First-principles data

At the optPBE-vdW level, Ru2CuAl (P4/mmm) shows a bulk modulus of 203 GPa. At the MACE-MPA-0 (machine-learned potential) level, AlIn₂N₂P (P3m1) shows a bulk modulus of 97 GPa. At the r²SCAN level, BaCd₂ (Imma) shows a bulk modulus of 30 GPa. At the HSE level, HfRuGe (P6̄m2) shows a bulk modulus of 192 GPa. At the PET-OMAD-S (machine-learned potential) level, La₂LuScGa₄ (P4/mmm) shows a bulk modulus of 66 GPa. According to r²SCAN, Rb₂Sn₂AsBi (P3m1) (at the lattice parameters of Rb₂Sn₂SbBi) has a bulk modulus of 17 GPa. At the MACE-MPA-0 (machine-learned potential) level, CsLiHg₄Bi₂ (P3m1) shows a bulk modulus of 11 GPa. According to GGA-PBEsol, CaLaAuGa (F-43m) has a bulk modulus of 60 GPa. According to LDA, Rb2NaBi (P63/mmc) has a bulk modulus of 16 GPa. At the r²SCAN level, Nb₄Ag₃ (P6/mmm) (at the lattice parameters of Nb₄Cu₃) shows a bulk modulus of 315 GPa. According to SevenNet-0 (machine-learned potential), Cu₈Pb (I4/mmm) has a bulk modulus of 104 GPa. At the GGA-PBEsol level, Y₂Cu₄As₅ (I4/mmm) shows a bulk modulus of 103 GPa. According to MACE-MPA-0 (machine-learned potential), Cd₂CoHgTe₄ (Pmm2) has a bulk modulus of 38 GPa. According to GGA-PBEsol, Zr₂WAl (P4/mmm) has a bulk modulus of 137 GPa. At the GGA-PBEsol level, ZnZrPd₂ (P6₃/mmc) (at the lattice parameters of MgZrPd₂) shows a bulk modulus of 121 GPa. According to r²SCAN, MgAg₂TiSe₄ (I4̄) has a bulk modulus of 52 GPa.